{"formula": "B₂BaSe₆", "sg": "Cmce", "xc": "a fit to the RPA's screening (on r2SCAN's bands)", "inverse range of the screening [Å⁻¹]": 1.20}
{"formula": "bromellite (beryllium oxide)", "xc": "a fit to the RPA's screening (on r2SCAN's bands)", "inverse range of the screening [Å⁻¹]": 1.54}